Simulation summary

Within r²SCAN+rVV10 on rescaled r²SCAN geometries, the bound He–vacancy pair, with the vacancy on the Si site, in cobalt monosilicide in P2$_{1}$3 (He with 7 Co and 6 Si neighbors, including vacancy formation, chemical potentials from gaseous He and pure Si) (remark: not checked against measurements) is found to have a solution energy (without zero-point energy) of 4.92 eV and a solution energy (with zero-point energy from r2SCAN) of 5.02 eV. Within RPBE on rescaled r²SCAN geometries, a S interstitial (S$_\text{i}$) in elemental tantalum in P4$_{2}$/mnm (most stable position, S coordination: 7 Ta, S source: S$_{2}$(g)) (remark: not checked against measurements) is found to have a solution energy (without zero-point energy) of -0.75 eV and a solution energy (with zero-point energy from r2SCAN) of -0.70 eV. Within rev-vdW-DF2 on r²SCAN+rVV10 geometries, one Kr atom in OSG network (SiCOH) of composition Si$_{22}$C$_{22}$O$_{33}$H$_{66}$ with as many CH3 groups as silicon atoms (min.-energy site, 1 cell, d(center–nearest atom) = 2.14 Å in pristine glass, min. contact d(Kr···H) = 2.91 Å) (remark: not checked against measurements; the glass is a bond-switching model) is found to have a solution energy (from the free gas, negative if bound) of -0.18 eV. Rh on Ir's site in IrSi in Pnma (rich limits set by the pure elements or spontaneous vacancies, ignoring other compounds) was studied in RPBE on r²SCAN geometries (remark: not checked against measurements), where its solution energy (Ir-rich, Rh from bulk Rh) equals -0.30 eV and its solution energy (Si-rich, Rh from bulk Rh) equals -1.63 eV.